Formula	Space group	System	Method	Lattice thermal conductivity [W/(m K)]	Isotopically pure lattice thermal conductivity [W/(m K)]	Lattice thermal conductivity in 100 nm grains [W/(m K)]	Lattice thermal diffusivity [mm²/s]	Isochoric heat capacity [MJ/(m³ K)]	Heat capacity weighted anharmonic linewidth percent of frequency
orthorhombic Pt3Cs2S4	Fmmm, #69	600 K	r2SCAN+rVV10	1.6	1.6	1.4	1.0	1.55	2.7